Computed values

At the r2SCAN+rVV10 level, a-Ge0.34Te0.23Se0.43 (remark: a learned potential made the glass) shows a mass density (ρ) of 4.698 g cm⁻³, a Young's modulus E of 19.2 GPa, an average coordination number of 2.68, an average bond length d_avg of 2.475 Å and a formation energy E_f of -0.109 eV/atom.
According to r2SCAN with HSE06's shift, amorphous Al72Mg23Nb5 oxide (remark: a learned potential made the glass) has a computed Tauc band gap of 4.45 eV and an index of refraction at 633 nm of 1.713.
At the r2SCAN with HSE06's shift level, a-Ge0.45S0.55 (remark: a learned potential made the glass) shows an index of refraction at 1550 nm of 2.771.
At the r2SCAN with HSE06's shift level, a-Ga0.27Ge0.16Te0.41Se0.16 (remark: a learned potential made the glass) shows an index of refraction at 1550 nm of 3.360.
According to r2SCAN+rVV10, amorphous Ga30Se70 (remark: a learned potential made the glass) has a Young's modulus E of 25.1 GPa, an average coordination number of 2.88, an average bond length d_avg of 2.420 Å and a formation energy E_f of -0.404 eV/atom.
At the r2SCAN+rVV10 level, a-Sn0.52Zn0.43In0.05O1.55 (remark: a learned potential made the glass) shows a mass density (ρ) of 6.247 g cm⁻³, a Young's modulus E of 108 GPa, an average cation coordination number of 5.18, an average bond length d_avg of 2.044 Å and a formation energy E_f of -1.69 eV/atom.
According to r2SCAN with HSE06's shift, a-AlSiZrOxNy (Al:Si:Zr = 59:22:19, O:N = 50:50) (remark: a learned potential made the glass) has a computed Tauc band gap of 3.90 eV and an index of refraction at 633 nm of 2.048.
According to r2SCAN with HSE06's shift, amorphous La66Al34 oxide (remark: a learned potential made the glass) has a computed Tauc band gap of 5.37 eV and an index of refraction at 633 nm of 1.955.